Compound, Space group, Case, Method, Remark, E_vac − EF [eV]
orthorhombic Ta₂CN(110) surface, Cmc2₁, 8.2 Å thick film, HSE03, -, 2.90
Cu₃Sn, -, "(111) slab, approx. thickness 9 Å, In instead of the outermost Sn", LDA, doubtful, 4.69